Within PBEsol, stannite Cu₂MnS₄Sn (No. 121) (ε_biax = +1.5% in the (110) plane) is found to have a softest optical mode frequency at q = 0 (negative if unstable) of 73.00 cm⁻¹. GeSi (No. 156) (under 4.5 GPa) was studied in HSE06, where its atomic volume equals 20.4 Å^3/atom. C₃La₄ (No. 220) was studied in SevenNet-l3i5 (machine-learned potential), where its ΔE_f equals 0.03 eV/atom. Co₂InMn (No. 225) was studied in PBEsol, where its bulk elastic modulus equals 181 GPa. Mo₅Pt (No. 65) was studied in HSE06, where its density of states within about 0.2 eV of the Fermi energy equals 0.722 states/eV per atom. Within PBEsol, O₄SnSr₂ (No. 11) is found to have a ΔE_f of -2.28 eV/atom. Within r²SCAN, SrRhAs (P63/mmc) is found to have a density of states within about 0.2 eV of the Fermi energy of 0.906 states/eV per atom, a directionally averaged bare plasma frequency of 5.199 eV, a basal-plane Drude plasma energy ħω_p of 6.249 eV, a bare c-axis plasma frequency ω_p,c of 1.732 eV, a ρ × λ (directional average) of 9.642 10⁻¹⁶ Ω m² and a resistivity–mean free path product in the basal plane of 6.798 10⁻¹⁶ Ω m². RbKAuBi (Ama2) was studied in PBEsol, where its ΔE_f equals -0.38 eV/atom. Within r²SCAN-L, Ba₂S₄Sn (No. 40) is found to have a conduction-band effective mass of 0.60 m0. Within HSE06, Co₂LaMgP₂ (No. 164) is found to have a ΔE_f of -0.64 eV/atom. Within MACE-MPA-0 (machine-learned potential), P₂PdRb₂ (No. 63) is found to have a ΔE_f of -0.53 eV/atom. Within r²SCAN+D3(BJ), SrYAlGa3 (R3m) is found to have an atomic volume of 20.5 Å^3/atom. Hf2Ge (I4/mcm) (+0.5% uniaxial strain along [110]) was studied in PET-MAD-S 1.6 (machine-learned potential), where its atomic volume equals 19.2 Å^3/atom. InGaAl2O6 (R3m) was studied in GW (G0W0@r²SCAN), where its calculated VBM–CBM gap equals 4.60 eV. Ga₂InTi (No. 123) was studied in MS2, where its density of states within about 0.2 eV of the Fermi energy equals 0.568 states/eV per atom and its avg. Fermi velocity v_F equals 5.461 10⁵ m/s. Al₂CaLaSi₂ (No. 12) was studied in HSE06, where its calculated VBM–CBM gap equals 0.00 eV. LiKAl2S4 (I-4) was studied in PBEsol, where its conduction-band effective mass equals 0.35 m0. I₂Pb₃S₂ (No. 12) was studied in r²SCAN, where its mean bond length at the Pb site for 3-fold coordination equals 2.911 Å. Within LDA, Ca2RuH6 (Fm-3m) is found to have a conduction-band effective mass of 0.64 m0. Mg₄RbSb₃ (No. 123) was studied in HSE06, where its ΔE_f equals -0.59 eV/atom. ZrMnCo3Cu (R3m) was studied in PBEsol, where its bulk elastic modulus equals 178 GPa. Within HSE06, AgAlCuIr (No. 216) is found to have a softest optical mode frequency at q = 0 (negative if unstable) of 131.5 cm⁻¹. LiSc2O3H (Immm) was studied in HSE06, where its ΔE_f equals -2.54 eV/atom. Within PBEsol, AlSiSrZn₂ (No. 44) is found to have an atomic volume of 19.0 Å^3/atom. CoMnRhSn (No. 47) was studied in HSE06 (remark: doubtful: it relaxed to a cell whose proportions differ from the given one's by over 8%), where its bulk elastic modulus equals 133 GPa. Within PET-MAD-S 1.6 (machine-learned potential), BaGeO₃ (No. 148) (ε_biax = +0.5% in the (112̄0) plane) is found to have an E_strained − E_unstrained of 0.426 meV per atom and an average in-plane stress (tensile positive) of 0.917 GPa. Within PET-OMat-S (machine-learned potential), Sc₂Se₃Te (No. 1) is found to have an atomic volume of 26.5 Å^3/atom. Ga₄HgP₄Se (No. 160) was studied in GAM, where its ΔE_f equals -0.26 eV/atom. F₄In₃K (No. 6) was studied in PET-MAD-S 1.6 (machine-learned potential), where its atomic volume equals 20.2 Å^3/atom. F₈MoOW (No. 8) was studied in TM, where its largest atomic spin magnetic moment equals 1.390 μB. AlCdSSb (No. 160) was studied in MGGAC, where its hole eff. mass (directional harmonic avg.) equals 0.299 m0. Within LDA, AgCNO (No. 63) (remark: doubtful: it relaxed to a cell whose proportions differ from the given one's by over 8%) is found to have an atomic volume of 13.1 Å^3/atom.